{"compound": "pristine Ru(0001) against a methylated amorphous SiO2 model of SiOCH bearing 2.8 Si-CH3 and 1.4 OH groups per nm²", "system": "initial uptake of dicarbonyl(cyclopentadienyl)cobalt after the inhibitor bis(dimethylamino)dimethylsilane (100 Pa; a full layer wherever it stays), under 10 Pa of precursor", "method": "transition-state theory on rev-vdW-DF2//r2SCAN+rVV10 (no better than guessing on published processes)", "remark": "this method missed its lab check on sticking probabilities; first steps on ideal surfaces, not a film's selectivity; one patch of a glass that a learned potential made; the slab may have a lower form; this approach missed its lab check on selectivity; uptake on Ru(0001) is rough", "log10(R_Ru(0001)/R_SiOCH) for uptake at 150 °C": 15.1, "log10(R_Ru(0001)/R_SiOCH) for uptake at 250 °C": 12.2, "log10(R_Ru(0001)/R_SiOCH) for uptake at 350 °C": 10.2}